First-principles data

Calculations on cubic Sc₃SiN (Pm3̄m) with DFT (r2SCAN) yield a field gradient Vzz (Sc) of -9.29 ×10²¹ V/m², a field gradient's asymmetry (Sc) of 0.00, a quadrupole coupling size (Sc) of 49.4 MHz, a highest NQR line (Sc) of 10.6 MHz, a field gradient Vzz (Si) of 0.00 ×10²¹ V/m² and a field gradient Vzz (N) of 0.00 ×10²¹ V/m².